compound	space group	system	theory	remark	ionization energy [eV]
CoI3	C2/m	sheet, 2 layers	DFT (LDA)	-	5.53
Mg2SeI2	-	2D slab	hybrid DFT (HSE06)	-	6.79
wurtz-stannite CdLi2GeS4(110) surface	-	10.2 Å thick	DFT (PBEsol)	-	5.93
K2CsAt3(10-10) surface	P-3m1, trigonal	18.1 Å thick	hybrid DFT (HSE06)	-	5.03
ordered GaSe0.5S0.5	-	2D slab	hybrid DFT (HSE06)	-	6.51
Sc3NO3(010) surface	P21/m, monoclinic	4.7 Å thick	HSE12	-	5.91
ordered Sc0.5In0.5N(100) surface	Pmma, orthorhombic	11.3 Å thick	DFT (r2SCAN)	-	3.86
GaBN2(11-20) surface	P3m1, trigonal	4.3 Å thick	mTASK	-	5.06
HgK2Cl4(001) surface	C2/m, monoclinic	20.6 Å thick	DFT (r2SCAN)	-	6.05
Bi2AcLi3(11-20) surface	P-3m1, trigonal	9.5 Å thick	optPBE-vdW	-	3.88
Ag2Cu2TeO6	C2/m	(010) surface, 4.4 Å film	hybrid DFT (HSE06)	not the ground state	6.25
scandium sesquisulfide (Sc2S3)	Fddd, orthorhombic	(010) slab, 7.7 Å thick	vdW-DF3-opt1	-	5.68
BiSn3LiTe5(11-20) surface	R3m, rhombohedral	8.8 Å thick	hybrid DFT (HSE06)	-	4.82
Al5PAsSb3(11-20) surface	R3m, rhombohedral	4.2 Å thick	DFT (r2SCAN)	-	5.66
ordered Mg0.5Cd0.5Te(110) surface	Pmc21, orthorhombic	4.0 Å thick	DFT (r2SCAN)	-	5.80
In2CaBa2Sb4(010) surface	C2/m, monoclinic	5.1 Å thick	rev-vdW-DF2	-	3.62